With rev-vdW-DF2, we obtain for CH₃NC(CH₃)NC/Ru(101̄5) a smallest bond length between C of the adsorbate and Ru of the surface of 2.07 Å, a smallest bond length between N of the adsorbate and Ru of the surface of 2.08 Å, a longest C-N bond length in the adsorbate of 1.46 Å and a d(C–C) in the adsorbate of 1.49 Å.